formula & space group & system & functional & remark & principal ¹⁹F hyperfine value (smallest in size) [MHz] & principal ¹⁹F hyperfine value (middle in size) [MHz] & principal ¹⁹F hyperfine value (largest in size) [MHz] & core-polarization part of the isotropic ¹⁹F hyperfine coupling [MHz] \\
\hline
HfZrO4 & Pc & F on O's site next to Y on Hf's site, polar orthorhombic phase, Hf and Zr in alternate (001) planes, charge -1, spin 1/2, on the O site with 1 Hf and 2 Zr at a mean 2.11 Å, about C1 symmetry, nucleus: F with 2 Zr at 2.18 to 2.23 Å and 1 Y at 2.32 Å, part of the defect, 2.18 Å from the atom with the most spin & HSE & this charge is never the stable one; in a test radical the isotropic part was over 25% off the all-electron value & -10.3 & -11.6 & 11.8 & -1.82 \\
B1 magnesium oxide & - & complex of a F-on-O substitution and a F-on-O substitution (FO–FO), charge +1, spin 1/2, about D2h symmetry, nucleus: F with 4 Mg at 2.03 to 2.19 Å, part of the defect, 2.4 Å from the atom with the most spin, mean of 2 alike & HSE & this charge is never the stable one; in a test radical the isotropic part was over 25% off the all-electron value & 1534 & 1534 & 1681 & 4.34 \\
quartz (silica) & P3$_{2}$21, trigonal & complex of a Zr-on-Si substitution and a F-on-O substitution (ZrSi–FO), charge 0, spin 1/2, about C1 symmetry, nucleus: F with 1 Si at 1.69 Å and 1 Zr at 2.24 Å, part of the defect, 2.24 Å from the atom with the most spin & HSE & this charge is never the stable one; in a test radical the isotropic part was over 25% off the all-electron value & 400 & 408 & 772 & -74.1 \\
m-zirconia & - & complex of a Hf-on-Zr substitution and a F-on-O substitution (HfZr–FO), charge 0, spin 1/2, on the O site with 3 Zr at a mean 2.09 Å, about C1 symmetry, nucleus: F with 1 Hf at 2.12 Å and 2 Zr at 2.23 to 2.29 Å, part of the defect, 2.23 Å from the atom with the most spin & HSE & in a test radical the isotropic part was over 25% off the all-electron value & -2.38 & -4.61 & 66.3 & -12.5 \\